First-principles data

the RPA on a reaction (on r²SCAN's orbitals) predicts that pyrite platinum diphosphide (reaction: uptake_O2) has a RPA energy release (−ΔE) for the O2 uptake reaction of 4.97 eV per molecule.
the RPA on a reaction (on r²SCAN's orbitals) predicts that defect chalcopyrite cadmium gallium selenide (#82) (reaction: uptake_O2) has a RPA energy release (−ΔE) for the O2 uptake reaction of 4.58 eV per molecule.